Formula  Symmetry  System  Method  Remark  Result
Mo  Im-3m, #229  self-supporting film (orientation (110), thickness 1.12 nm), thickness: 5 atomic layers, adsorbate: H (ordered, top side only), coverage: 7.1 atoms/nm²  PBEsol on rescaled r²SCAN geometries  this method missed its lab check on elements' work functions  average work function of the top and bottom surfaces 4.65 eV
Rh  Fm-3m, #225  self-supporting film (orientation (110), thickness 0.67 nm), thickness: 5 atomic layers, adsorbate: F (ordered, top side only), coverage: 9.8 atoms/nm²  PBEsol on rescaled r²SCAN geometries  this method missed its lab check on elements' work functions  average work function of the top and bottom surfaces 5.83 eV
Ru(10-11) bearing an acac adlayer  -  0.93 nm² cell, acac: acetylacetonate  rev-vdW-DF2  -  work function of the adsorbate-covered surface at 4.3 per nm² 3.24 eV; average QTAIM (Bader) charge per adsorbate at 4.3 nm⁻² -0.68 e
Cu(110) slab, initially bare, with F surface coverage of 8.4 atoms per square nanometre  -  cell area 0.72 nm²  RPBE//r²SCAN+rVV10  r2SCAN+rVV10 missed its lab check on level shifts  work function 6.73 eV; modification-induced work function change, ΔΦ 2.43 eV